DFT results

formula	system	method	remark	result
reaction of H₃PO₄ with Si(NH₂)₃–NHBH₂ (model compound for SiBN) that cleaves the Si–N linkage in aqueous solution	explicit solvation by 3 further H2O, 1 mol dm⁻³ etchant, by an associative mechanism	r2SCAN-D4/SMD//B3LYP-D4	this method missed its lab check; probably overstates the barrier, as another protonated group would leave first; ωB97M-V's Si-N barriers are far below those from measured etch rates	Gibbs free energy barrier at 25 °C (largest rise from the reactants or any preceding minimum) 95.2 kJ/mol; log10 of the reaction rate per bond in 1/s from the Eyring equation at 25 °C with 1 M etchant -3.9
H-decorated O vacancy near the interface of amorphous SiO₂ on amorphous InGaZnO₄	d_int = 6.3 Å (in a-InGaZnO₄, from interface #2)	hybrid DFT (HSE06)	one site in one model; an unsure charge correction; a lower structure may be missing; the passivant doesn't stay bonded at the defect; not checked against measurements	Eb (positive if bound) vs. interstitial H 6.0 Å into amorphous InGaZnO₄, EF at the valence band maximum of amorphous InGaZnO₄ -0.07 eV; Eb(H) referenced to H interstitial 6.0 Å inside a-InGaZnO₄, bound > 0, EF = midgap of a-InGaZnO₄ -0.07 eV; energy to release H to an interstitial site 6.0 Å into amorphous InGaZnO₄, Fermi level at the CBM of amorphous InGaZnO₄ -0.07 eV
isolated Y⁰–Tc⁰ atom pair	spin-polarized (unrestricted), lowest state found	scalar-relativistic r2SCAN	-	number of excess majority-spin electrons at a distance of 1 Å 0.00; number of excess majority-spin electrons at a distance of 1.1 Å 0.00; number of excess majority-spin electrons at a distance of 1.2 Å 0.00; number of excess majority-spin electrons at a distance of 1.3 Å 0.00; number of excess majority-spin electrons at a distance of 1.4 Å 0.00; number of excess majority-spin electrons at a distance of 1.5 Å 0.00
α-cristobalite SiO2(101) with 4.9 single silanols per nm²	N atom (in a molecule with no bond to the surface; bonded to 2 C and Si; accepting an H bond from O) of intact adsorbed SiH(NMe2)3, coverage 0.61 per nm²	r2SCAN+rVV10	-	bond distance R(N–C) 1.47 Å; bond distance R(N–Si) 1.77 Å; H···A contact length of the accepted hydrogen bond (D = O) 1.62 Å; perpendicular height above the outermost heavy atom of the adsorbate-free substrate 2.1 Å
the aqueous cleavage of the Si-Ge bond of SiH(GeH3)(OH)-GeH3 (a cluster model of SiGe) by OH⁻	3 further explicit waters, etchant at 1 mol/L, associative path	ωB97M-V/SMD//B3LYP-D4	this method missed its lab check; the change with temperature is unreliable; ωB97M-V's barriers for Ge and SiGe are far above those from measured etch rates	Gibbs free energy barrier at 80 °C (largest rise from the reactants or any preceding minimum) 53.7 kJ/mol; log10 of the reaction rate per bond in 1/s from the Eyring equation at 80 °C with 1 M etchant 4.9
gas-phase protolysis Ru(C2H5)Cp(CO)2 + N2H4 → Ru(NH2NH)Cp(CO)2 + C2H6	-	PBE0-D3(BJ)//ωB97X-D3(BJ)	the same calculation in ωB97M-V missed its lab check on activation energies	activation enthalpy at 298 K relative to the separated reactants on the singlet surface 203.8 kJ/mol
the gas-phase reaction SiHMe(OEt)2 + NH3 → SiMe(NH2)(OEt)2 + H2	-	ωB97M-V//PBE0-D3(BJ)	not checked against measurements; the barrier from the reactants' complex may be much higher	enthalpy of activation at 298 K (one step, relative to separated reactants) 145.8 kJ/mol; Gibbs free energy of activation at 298 K and 1 bar (one step, relative to separated reactants) 195 kJ/mol; Gibbs free energy of activation at 500 K and 1 bar (one step, relative to separated reactants) 228 kJ/mol; Gibbs free energy of activation at 700 K and 1 bar (one step, relative to separated reactants) 261 kJ/mol
free-standing (110) slab of tetragonal (P42/nmc) Hf₀.₅Zr₀.₅O₂ with 6 cation layers	indices based on a 3.6 × 3.6 × 5.2 Å unit cell, layered Hf/Zr ordering, 1 adsorbed NH₃ per face, 26 Å² surface cell	r2SCAN+rVV10	not checked against measurements; it may have no barrier to the lower form; only metastable	mean d(M–NH₂) for surface NH₂ bonded to 2 cations 2.32 Å; mean Bader charge of surface μ_2-NH₂ -0.63 e; ⟨M–O⟩ bond length of 2-coordinated surface O atoms 2.01 Å; average Bader charge of 2-fold coordinated surface O -1.26 e; ⟨M–O⟩ bond length of 3-coordinated surface O atoms 2.12 Å; average Bader charge of 3-fold coordinated surface O -1.34 e